{"compound": "GaN(0001)–Al2SiO5 interface structure", "system": "Ga dangling bond (backed by three N) with added Cl (charge +2; at the interface at the Ga face (0001) of GaN; nearest its centre are Cl at 1.2 Å, Ga at 1.2 Å and O at 2.1 Å) in a stack", "method": "PBEsol on HSE06 geometries", "remark": "atoms' shifts narrowly missed their lab check; one small model of the interface; includes a wider rearrangement of the stack; atoms move off their sites", "Ga 2p ΔBE due to the defect (initial state, single atom, r = 1.2 Å from the defect centre) [eV]": 1.38, "O 1s ΔBE due to the defect (initial state, single atom, r = 2.1 Å from the defect centre) [eV]": 1.99, "N 1s ΔBE due to the defect (initial state, single atom, r = 2.4 Å from the defect centre) [eV]": 0.76, "defect-induced N 1s XPS binding energy shift in the initial-state approximation, averaged over 2 atoms located 2.5 Å from the center of the defect [eV]": 0.79, "O 1s ΔBE due to the defect (initial state, single atom, r = 2.9 Å from the defect centre) [eV]": 0.76, "Ga 2p ΔBE due to the defect (initial state, single atom, r = 3.2 Å from the defect centre) [eV]": 0.69}